Calculated properties

Task: estimate the transition-state theory on r2SCAN+rVV10 (no better than guessing on published processes) result for the initial uptake of bis(cyclopentadienyl)dihydridomolybdenum with no inhibitor on hydrogen-terminated silicon (100) (2×1, one hydrogen per dimer atom) compared to amorphous SiO2 with 4.1 OH groups per square nanometer (p_precursor = 10 Pa) (remark: this method missed its lab check on sticking probabilities; first steps on ideal surfaces, not a film's selectivity; one patch of a glass that a learned potential made; the slab has a lower form; this approach missed its lab check on selectivity; uptake on H-terminated Si is rough; uptake on SiO2 may be too high).
Answer: log10 of the ratio of the uptake rate on H-terminated Si to that on SiO2 at 350 °C -6.5